compound	space group	system	theory	remark	result
orthorhombic MnAl₆	Cmcm, #63	As(Mn), 1/4 substitution	HSE06 hybrid DFT	-	electronic density of states near the Fermi level (within about 0.4 eV) 0.319 states/eV per atom
tetragonal ScZr₉In₂	P4/mmm, #123	neutral Zr(In), 24-atom supercell, referenced to the pure elements	MS0	doubtful: it includes the strain energy of another functional's geometry	ΔEf 1.85 eV
triclinic NbPt₇	P-1, #2	-	MACE-MPA-0 (machine-learned potential)	-	average volume per atom 15.9 Å3/atom
rhombohedral SrLa₂Ni₉	R-3m, #166	neutral Sr(La), 36 atoms per supercell	r2SCAN meta-GGA	doubtful	net spin magnetic moment per cell 6.03 Bohr magnetons
monoclinic AgRh₅Co₆Al₄	Cm, #8	-	HSE06 hybrid DFT	-	electronic density of states near the Fermi level (within about 0.4 eV) 0.217 states/eV per atom; spin polarisation of the electronic states near the Fermi level -11.98 %; maximum local spin moment 2.371 Bohr magnetons
Mg8SiGe3	Pm-3m	-	vdW-DF	-	bulk modulus 51 GPa
tetragonal Mg₂HfGa₅(100) surface	I4/mmm, #139	4.0 Å slab	r2SCAN meta-GGA	-	E_vac − EF 3.99 eV
Pt5NiCu6	Immm	(001) surface, 11.4 Å film	HSE06 hybrid DFT	-	electronic density of states near the Fermi level (within about 0.2 eV) 0.265 states/eV per atom; spin polarisation of the electronic states near the Fermi level -8.34 %; maximum local spin moment 0.921 Bohr magnetons